Simulation summary

When a C atom occupying a N lattice site (C_{N}) in CaN₂ (space group I4/mmm, tetragonal) (1 in 16) is calculated with LDA (remark: doubtful: it includes the strain energy of another functional's geometry), the substitution energy is 0.97 eV.

When I substituting for Se in Se (space group P3121) (under -1% of biaxial strain in the (0001) plane, 1 in 27) is calculated with PBEsol (remark: doubtful), the substitution energy is 0.36 eV.

When a Ta atom occupying a Ti lattice site (Ta_{Ti}) (site 1 of 2) in HfZrTi₂O₈ (space group Imm2, orthorhombic) (1 in 6) is calculated with r2SCAN+rVV10 (remark: doubtful: it includes the strain energy of another functional's geometry), the substitution energy is 0.94 eV.

When Au substituting for Ag in AgCuAl2 (space group P4mm) (1 in 8) is calculated with PET-OMat-S (machine-learned potential), the substitution energy is -0.45 eV.

When a Ta atom occupying a W lattice site (Ta_{W}) (site 1 of 4) in W₄S₇Se (space group P3m1, trigonal) (1 in 16) is calculated with PBE+D3(BJ), the substitution energy is -0.72 eV.

We ran r²SCAN on a Sb atom occupying a Sn lattice site (Sb_{Sn}) in Th₂Sn₃Bi₃ (space group R3̄m, rhombohedral) (1 in 12) and found that its substitution energy is -0.16 eV.

We ran PBEsol on Ge substituting for Bi in Cu2GaBi (space group P-6m2) (1 in 8) and found that its substitution energy is -0.16 eV.

When P substituting for Sb in AlSb (space group F-43m) (1 in 16) is calculated with MACE-MPA-0+D3(BJ) (machine-learned potential), the substitution energy is -0.64 eV.

When a Sb atom occupying a Se lattice site (Sb_{Se}) in Sn₂S₃Se (space group Ima2, orthorhombic) (1 in 4) is calculated with PBE+D3 (remark: doubtful: it includes the strain energy of another functional's geometry), the substitution energy is 1.38 eV.

When As substituting for Ge in SnGe (space group P4/nmm) (1 in 16) is calculated with PBEsol (remark: doubtful: it includes the strain energy of another functional's geometry), the substitution energy is -0.26 eV.

When Si substituting for Al (site 1 of 2) in D022 VAl3 (space group I4/mmm) (1 in 27) is calculated with r2SCAN+SOC (remark: doubtful: it includes the strain energy of another functional's geometry), the substitution energy is 0.36 eV.

When a Sb atom occupying a Ti lattice site (Sb_{Ti}) (3-fold site) in NaBiTi₂O₆ (space group R3, rhombohedral) (1 in 8) is calculated with PBEsol, the substitution energy is 6.39 eV.